Calculated properties

* hafnium rhodium antimonide HfRh₆Sb [#123]: DFT-r2SCAN electrons per atom (filled shells, Hf 5d) 2.8, band centre from the Fermi level (filled shells, Hf 5d) -2.98 eV, electrons per atom (filled shells, Rh 4d) 8.3, band centre from the Fermi level (filled shells, Rh 4d) -2.68 eV, electrons per atom (filled shells, Sb 5s) 1.5, band centre from the Fermi level (filled shells, Sb 5s) -10.36 eV
* intermetallic Nb₄CoGa [#124]: DFT-r2SCAN electrons per atom (filled shells, Nb 4d) 4.2, band centre from the Fermi level (filled shells, Nb 4d) -1.96 eV, electrons per atom (filled shells, Co 3d) 7.8, band centre from the Fermi level (filled shells, Co 3d) -2.20 eV, electrons per atom (filled shells, Ga 4s) 1.0, band centre from the Fermi level (filled shells, Ga 4s) -7.06 eV
* W₂MoTe₂S₄ [#156]: r²SCAN+rVV10 electrons per atom (filled shells, W 5d) 4.9, band centre from the valence band top (filled shells, W 5d) -4.58 eV, electrons per atom (filled shells, Mo 4d) 5.5, band centre from the valence band top (filled shells, Mo 4d) -2.62 eV, electrons per atom (filled shells, Te 5s) 1.8, band centre from the valence band top (filled shells, Te 5s) -11.68 eV
* lanthanum ruthenium zinc carbide LaRu₂Zn₂C [#123]: DFT-r2SCAN electrons per atom (filled shells, La 5d) 2.4, band centre from the Fermi level (filled shells, La 5d) -2.66 eV, electrons per atom (filled shells, La 4f) 0.2, band centre from the Fermi level (filled shells, La 4f) -1.73 eV, electrons per atom (filled shells, Ru 4d) 7.4, band centre from the Fermi level (filled shells, Ru 4d) -2.50 eV
* indium chromium sulfide InCrS₃ [#36]: r²SCAN+rVV10 electrons per atom (filled shells, In 5s) 1.0, band centre from the valence band top (filled shells, In 5s) -6.43 eV, electrons per atom (filled shells, In 5p) 1.5, electrons per atom (filled shells, Cr 3d) 4.6, band centre from the valence band top (filled shells, Cr 3d) -2.15 eV, electrons per atom (filled shells, S 3p) 4.6
* intermetallic Pt₁₂ZnGa₃ [#123]: DFT-r2SCAN electrons per atom (filled shells, Pt 5d) 8.9, band centre from the Fermi level (filled shells, Pt 5d) -3.41 eV, electrons per atom (filled shells, Zn 3d) 10, band centre from the Fermi level (filled shells, Zn 3d) -7.02 eV, electrons per atom (filled shells, Ga 4s) 1.3, band centre from the Fermi level (filled shells, Ga 4s) -6.74 eV
* aluminum titanium chloride Al₂TiCl₈ [#15]: r²SCAN+U+rVV10 electrons per atom (filled shells, Al 3p) 1.4, electrons per atom (filled shells, Ti 3d) 2.6, band centre from the valence band top (filled shells, Ti 3d) -1.17 eV, electrons per atom (filled shells, Cl 3p) 5.4, band centre from the valence band top (filled shells, Cl 3p) -4.01 eV
* intermetallic Nb₆Mo [#12]: DFT-r2SCAN electrons per atom (filled shells, Nb 4d) 4.2, band centre from the Fermi level (filled shells, Nb 4d) -1.74 eV, electrons per atom (filled shells, Mo 4d) 5.3, band centre from the Fermi level (filled shells, Mo 4d) -1.92 eV
* NaYMgCl6 [P-31c]: r²SCAN+rVV10 electrons per atom (filled shells, Y 4d) 1.6, electrons per atom (filled shells, Cl 3p) 5.6, band centre from the valence band top (filled shells, Cl 3p) -1.29 eV
* cesium ytterbium bromide CsYbBr₃ [#221]: r²SCAN+rVV10 electrons per atom (filled shells, Br 4p) 5.5, band centre from the valence band top (filled shells, Br 4p) -5.30 eV
* intermetallic Ni₅In₃ [#65]: DFT-r2SCAN electrons per atom (filled shells, Ni 3d) 8.9, band centre from the Fermi level (filled shells, Ni 3d) -1.73 eV, electrons per atom (filled shells, In 5s) 1.2, band centre from the Fermi level (filled shells, In 5s) -6.63 eV, electrons per atom (filled shells, In 5p) 2.4, band centre from the Fermi level (filled shells, In 5p) -4.09 eV
* intermetallic Y₄AuZn₂Al [#166]: DFT-r2SCAN electrons per atom (filled shells, Y 4d) 2.3, band centre from the Fermi level (filled shells, Y 4d) -2.06 eV, electrons per atom (filled shells, Au 5d) 9.5, band centre from the Fermi level (filled shells, Au 5d) -5.12 eV, electrons per atom (filled shells, Zn 3d) 9.9, band centre from the Fermi level (filled shells, Zn 3d) -7.34 eV
* intermetallic HfNbZn₄ [#216]: DFT-r2SCAN electrons per atom (filled shells, Hf 5d) 3.6, band centre from the Fermi level (filled shells, Hf 5d) -1.87 eV, electrons per atom (filled shells, Nb 4d) 4.8, band centre from the Fermi level (filled shells, Nb 4d) -1.62 eV, electrons per atom (filled shells, Zn 3d) 9.9, band centre from the Fermi level (filled shells, Zn 3d) -7.46 eV
* barium magnesium oxide BaMgO₂ [#63]: DFT-r2SCAN electrons per atom (filled shells, Ba 5p) 6.0, band centre from the valence band top (filled shells, Ba 5p) -10.71 eV, electrons per atom (filled shells, O 2p) 5.5, band centre from the valence band top (filled shells, O 2p) -1.15 eV
* barium silver gallium fluoride BaAg₂GaF₈ [#2]: DFT-r2SCAN electrons per atom (filled shells, Ga 4p) 0.5, band centre from the valence band top (filled shells, Ga 4p) -4.88 eV, electrons per atom (filled shells, F 2p) 5.7, band centre from the valence band top (filled shells, F 2p) -3.50 eV
* intermetallic Ti₅Ni₄Zn [#123]: DFT-r2SCAN electrons per atom (filled shells, Ti 3d) 3.0, band centre from the Fermi level (filled shells, Ti 3d) -2.06 eV, electrons per atom (filled shells, Ni 3d) 8.8, band centre from the Fermi level (filled shells, Ni 3d) -2.52 eV, electrons per atom (filled shells, Zn 3d) 9.9, band centre from the Fermi level (filled shells, Zn 3d) -7.22 eV
* sodium lithium tin iodide NaLiSn₂I₆ [#146]: r²SCAN+rVV10 electrons per atom (filled shells, Sn 5s) 2.0, band centre from the valence band top (filled shells, Sn 5s) -5.90 eV, electrons per atom (filled shells, Sn 5p) 1.7, electrons per atom (filled shells, I 5p) 5.4, band centre from the valence band top (filled shells, I 5p) -2.44 eV
* cubic double perovskite Rb₂KBiF₆: DFT-r2SCAN electrons per atom (filled shells, Bi 6p) 1.0, band centre from the valence band top (filled shells, Bi 6p) -4.07 eV, electrons per atom (filled shells, F 2p) 5.7, band centre from the valence band top (filled shells, F 2p) -2.77 eV
* C14H14N2O2S2 [P-1]: r²SCAN+rVV10 electrons per atom (filled shells, N 2p) 3.7, band centre from the valence band top (filled shells, N 2p) -6.04 eV, electrons per atom (filled shells, S 3p) 2.9, band centre from the valence band top (filled shells, S 3p) -2.71 eV
* iron nickel arsenide FeNiAs [#6]: DFT-r2SCAN electrons per atom (filled shells, Fe 3d) 6.7, band centre from the Fermi level (filled shells, Fe 3d) -3.05 eV, electrons per atom (filled shells, Ni 3d) 8.9, band centre from the Fermi level (filled shells, Ni 3d) -2.45 eV, electrons per atom (filled shells, As 4s) 1.6, band centre from the Fermi level (filled shells, As 4s) -12.82 eV
* yttrium manganese rhodium silicide YMnRhSi₂ [#119]: DFT-r2SCAN electrons per atom (filled shells, Y 4d) 2.2, band centre from the Fermi level (filled shells, Y 4d) -2.81 eV, electrons per atom (filled shells, Mn 3d) 5.7, band centre from the Fermi level (filled shells, Mn 3d) -2.96 eV, electrons per atom (filled shells, Rh 4d) 8.4, band centre from the Fermi level (filled shells, Rh 4d) -3.23 eV
* C13H8Br2ClNO [P-1]: r²SCAN+rVV10 electrons per atom (filled shells, C 2p) 2.6, band centre from the valence band top (filled shells, C 2p) -5.13 eV, electrons per atom (filled shells, H 1s) 0.6, band centre from the valence band top (filled shells, H 1s) -6.30 eV, electrons per atom (filled shells, O 2p) 4.6, band centre from the valence band top (filled shells, O 2p) -4.99 eV
* Zr4AlC2S [P-6m2]: DFT-r2SCAN electrons per atom (filled shells, S 3p) 4.6, band centre from the Fermi level (filled shells, S 3p) -5.05 eV
* Hf2Nb4In3C3 [C2/c]: DFT-r2SCAN electrons per atom (filled shells, In 5p) 2.2, band centre from the Fermi level (filled shells, In 5p) -3.20 eV, electrons per atom (filled shells, C 2p) 3.2, band centre from the Fermi level (filled shells, C 2p) -4.47 eV
* actinium aluminum rhodium oxide Ac₂AlRhO₆ [#225]: DFT-r2SCAN electrons per atom (filled shells, Ac 5f) 0.4, band centre from the valence band top (filled shells, Ac 5f) -3.63 eV, electrons per atom (filled shells, O 2p) 4.9, band centre from the valence band top (filled shells, O 2p) -3.69 eV
* gadolinium molybdenum boride GdMoB₄ [#55]: DFT-r2SCAN electrons per atom (filled shells, B 2p) 2.4, band centre from the valence band top (filled shells, B 2p) -4.25 eV
* AgCNH₂S₂ [#122]: DFT-r2SCAN electrons per atom (filled shells, Ag 4d) 9.9, band centre from the valence band top (filled shells, Ag 4d) -2.78 eV, electrons per atom (filled shells, C 2p) 2.0, band centre from the valence band top (filled shells, C 2p) -5.71 eV, electrons per atom (filled shells, N 2p) 3.9, band centre from the valence band top (filled shells, N 2p) -6.77 eV
* Pd7Ge2Sb [I4/mmm]: DFT-r2SCAN electrons per atom (filled shells, Sb 5s) 1.6, band centre from the Fermi level (filled shells, Sb 5s) -10.05 eV, electrons per atom (filled shells, Sb 5p) 3.2, band centre from the Fermi level (filled shells, Sb 5p) -4.50 eV
* Rb₂ReOCl₅ [#107]: r²SCAN+rVV10 electrons per atom (filled shells, Rb 4p) 6.0, band centre from the valence band top (filled shells, Rb 4p) -10.43 eV, electrons per atom (filled shells, Re 5d) 4.7, band centre from the valence band top (filled shells, Re 5d) -4.34 eV, electrons per atom (filled shells, O 2p) 4.5, band centre from the valence band top (filled shells, O 2p) -5.74 eV
* SrCu₂(TeO₃)₂Cl₂ [#4]: r²SCAN+U electrons per atom (filled shells, Cl 3p) 5.7, band centre from the valence band top (filled shells, Cl 3p) -1.64 eV, electrons per atom (filled shells, O 2p) 5.1, band centre from the valence band top (filled shells, O 2p) -2.81 eV
* intermetallic LuZn₂ [#74]: DFT-r2SCAN electrons per atom (filled shells, Lu 5d) 2.8, band centre from the Fermi level (filled shells, Lu 5d) -2.21 eV, electrons per atom (filled shells, Lu 4f) 14, band centre from the Fermi level (filled shells, Lu 4f) -5.11 eV, electrons per atom (filled shells, Zn 3d) 9.9, band centre from the Fermi level (filled shells, Zn 3d) -7.36 eV
* K₃TmSi₂O₇ [#193]: DFT-r2SCAN electrons per atom (filled shells, O 2p) 5.2, band centre from the valence band top (filled shells, O 2p) -2.16 eV